Computed values

* AcAs2O6Cl (C2/c): r2SCAN electrons per atom (filled shells, Ac 6d) 1.1, band centre from the valence band top (filled shells, Ac 6d) -2.35 eV, electrons per atom (filled shells, Ac 5f) 0.4, band centre from the valence band top (filled shells, Ac 5f) -1.60 eV, electrons per atom (filled shells, As 4s) 0.5, band centre from the valence band top (filled shells, As 4s) -8.68 eV
* KUPuCl6 (P-31c): r2SCAN+U volume 34 Å³/atom
* La4ZnAl3 (R-3m): r2SCAN interband ε2 (3 eV) 9.5, interband ε2 (5 eV) 4.7
* LaAc3S6 (R-3): r2SCAN+rVV10 electrons per atom (filled shells, S 3p) 4.7, band centre from the valence band top (filled shells, S 3p) -1.17 eV
* Mg3Ag3Zn2Ga (P-62m): r2SCAN bulk modulus 73 GPa
* AgMnOSe (P4/nmm): r2SCAN width of hyperbolic range 0.92 eV, mean interband ε2 from 800 to 2500 nm 9.6
* Ce2RhIr (P21/m): r2SCAN unscreened plasma energy of free electrons 3.55 eV, least unscreened plasma energy over polarisations 3.26 eV, lowest plasmon 12.56 eV, sunlight absorbed by an opaque piece 42 %, daylight through a 10 nm film 14 %, width of hyperbolic range 0.00 eV
* La6GeP2S3 (C2/m): r2SCAN+rVV10 bulk modulus 78 GPa
* MnSO4 (F-43m): r2SCAN+U electron density of states mass 0.67 m_e, effective density of conduction states at 300 K 1.4e+19 per cm³, distance to the next conduction band of its spin 0.67 eV, hole mass 11 m_e, hole density of states mass 17 m_e, effective density of valence states at 300 K 1.8e+21 per cm³
* AgSn3Se6 (R3): r2SCAN+rVV10 unscreened plasma energy of free electrons 1.83 eV, least unscreened plasma energy over polarisations 1.17 eV, lowest plasmon 16.73 eV, interband onset 0.47 eV, sunlight absorbed by an opaque piece 64 %, daylight through a 10 nm film 36 %
* AgSbTe (C2/m): r2SCAN+rVV10 elastic constant (C11) 80.4 GPa, elastic constant (C12) 40.3 GPa, elastic constant (C13) 33.9 GPa, elastic constant (C22) 80.6 GPa, elastic constant (C23) 49.6 GPa, elastic constant (C33) 71.1 GPa
* La3Ga4Ge4 (P2/m): r2SCAN resistivity times mean free path along worst axis 138 ×10⁻¹⁶ Ω m²